Computed values

According to DFT (PBEsol), orthorhombic MgTiAg4 (Cmmm) (+1.5% uniaxial strain parallel to [100]) has a density of states within about 0.2 eV of the Fermi energy of 0.491 states/eV per atom, a strain energy per atom of 2.042 meV/atom and a σ (uniaxial, tension positive) of 2.454 GPa.

According to WC, LaPdInGa2 (Imm2) has a density of states within about 0.2 eV of the Fermi energy of 0.483 states/eV per atom.

According to rSCAN, monoclinic Ti3PtSi4 (Pm) (-0.75% uniaxial strain parallel to [001]) has a density of states within about 0.2 eV of the Fermi energy of 0.572 states/eV per atom.

At the DFT-LDA level, orthorhombic MoCu3 (Pmmn) (with the lattice vectors of MoNi3) shows a density of states within about 0.2 eV of the Fermi energy of 0.842 states/eV per atom.

At the DFT (PBEsol) level, hexagonal ErSH (P-6m2) shows a density of states within about 0.2 eV of the Fermi energy of 1.349 states/eV per atom, a mean Fermi velocity ⟨v_F⟩ of 0.480 10⁵ m/s, a spin polarization near the Fermi level of -93.52 % and a largest atomic spin magnetic moment of 2.785 Bohr magnetons.

At the DFT (PBEsol) level, ScZr2Rh4Zn (R-3m) (-1.5% biaxial strain in the (11-20) plane) shows a density of states within about 0.2 eV of the Fermi energy of 0.603 states/eV per atom, a strain energy per atom of 5.572 meV/atom and an average in-plane stress (tensile positive) of -3.826 GPa.

According to HISS, Ca2SnPbAsP (P4mm) (+3% biaxial strain in the (001) plane) has a density of states within about 0.2 eV of the Fermi energy of 0.212 states/eV per atom, a strain energy per atom of 17.43 meV/atom and an average in-plane stress (tensile positive) of 3.145 GPa.

According to DFT-LDA, Y2AuMg (Fm-3m) (+2% biaxial strain in the (111) plane, other dimensions held) has a density of states within about 0.2 eV of the Fermi energy of 0.906 states/eV per atom and a mean Fermi velocity ⟨v_F⟩ of 3.212 10⁵ m/s.

At the DFT (r2SCAN) level, body-centered cubic tin (at 3 GPa) shows a density of states within about 0.2 eV of the Fermi energy of 0.527 states/eV per atom and a mean Fermi velocity ⟨v_F⟩ of 16.11 10⁵ m/s.

According to DFT-LDA, orthorhombic Ag5Si (Amm2) (+1% uniaxial strain parallel to [100]) has a density of states within about 0.2 eV of the Fermi energy of 0.312 states/eV per atom.

At the HSEsol level, NbMo8 (I4/mmm) shows a density of states within about 0.2 eV of the Fermi energy of 0.398 states/eV per atom.

According to DFT (PBEsol), orthorhombic Ta2Ir5Fe (Amm2) has a density of states within about 0.2 eV of the Fermi energy of 0.650 states/eV per atom and a spin polarization near the Fermi level of -28.85 %.

According to DFT (r2SCAN), gold has a density of states within about 0.2 eV of the Fermi energy of 0.271 states/eV per atom and a mean Fermi velocity ⟨v_F⟩ of 14.23 10⁵ m/s.

According to mBEEF, Sc3Ni2Ag (P4/mmm) has a density of states within about 0.2 eV of the Fermi energy of 0.684 states/eV per atom.

According to hybrid DFT (HSE06), rhombohedral WCo2Ni2Al5 (R3m) has a density of states within about 0.2 eV of the Fermi energy of 0.402 states/eV per atom.

According to DFT (r2SCAN), tetragonal MgZr2Mo (P4/mmm) (+1.5% uniaxial strain parallel to [001]) has a density of states within about 0.2 eV of the Fermi energy of 0.916 states/eV per atom, a mean Fermi velocity ⟨v_F⟩ of 3.217 10⁵ m/s, a strain energy per atom of 0.682 meV/atom and a σ (uniaxial, tension positive) of 0.699 GPa.

At the N12 level, rhombohedral Sr2CoAl (R3m) shows a density of states within about 0.2 eV of the Fermi energy of 0.846 states/eV per atom and a mean Fermi velocity ⟨v_F⟩ of 3.146 10⁵ m/s.

At the DFT (r2SCAN) level, tetragonal La4O3 (I4/mmm) (biaxial ε_∥ = +1%, (001) plane) shows a density of states within about 0.2 eV of the Fermi energy of 0.699 states/eV per atom, a strain energy per atom of 2.304 meV/atom and an average in-plane stress (tensile positive) of 1.724 GPa.

At the DFT (PBEsol) level, tetragonal NiPd2Co (I4/mmm) shows a density of states within about 0.2 eV of the Fermi energy of 1.276 states/eV per atom, a mean Fermi velocity ⟨v_F⟩ of 2.688 10⁵ m/s, a spin polarization near the Fermi level of -71.57 %, a largest atomic spin magnetic moment of 1.930 Bohr magnetons, a magnetocrystalline anisotropy energy (positive for an easy axis) of 0.010 meV/atom and a magnetocrystalline anisotropy energy per unit volume (positive values favor an easy axis) of 0.123 MJ/m³.

At the DFT-LDA level, tetragonal LaCuGa3 (I4mm) (+2% uniaxial strain parallel to [110]) shows a density of states within about 0.2 eV of the Fermi energy of 0.356 states/eV per atom.

According to DFT (PBEsol), WMoSi3C5 (R3m) (-1.5% biaxial strain in the (0001) plane) has a density of states within about 0.2 eV of the Fermi energy of 0.354 states/eV per atom, a strain energy per atom of 8.164 meV/atom and an average in-plane stress (tensile positive) of -7.839 GPa.

At the hybrid DFT (HSE06) level, IrB2 (Pmmn) shows a density of states within about 0.2 eV of the Fermi energy of 0.219 states/eV per atom.

According to MS-B86bl, tetragonal Ba6MgCu (I4/mmm) has a density of states within about 0.2 eV of the Fermi energy of 1.220 states/eV per atom.

At the AM05 level, monoclinic Cr2Pd3Pt5 (Pm) (spin-paired calculation) shows a density of states within about 0.2 eV of the Fermi energy of 1.193 states/eV per atom.